Simulation summary

InAl$_{2}$Sb$_{3}$ (P1)
functional: r2SCAN
directionally averaged hole effective mass (harmonic mean): 0.154 m_0